DFT results

Q: What does rev-vdW-DF2 give for a two-dimensional structure of orthorhombic ordered W0.5Mo0.5S2 (No. 51) (1 layer)?
A: The electron affinity is 4.26 eV.

Task: estimate the GGA-PBEsol result for the (11-20) facet of rhombohedral AsBiGaIn (No. 160) (6.7 Å film).
Answer: electron affinity 4.19 eV

Q: What does HSEsol give for a neutral Se monovacancy (V_Se) in a sheet of GeSe (36-atom cell) (remark: doubtful)?
A: The electron affinity is 3.59 eV.

Task: estimate the GGA-PBEsol result for the (11-20) surface of InAlO3 (R3c) (7.7 Å film).
Answer: electron affinity 4.83 eV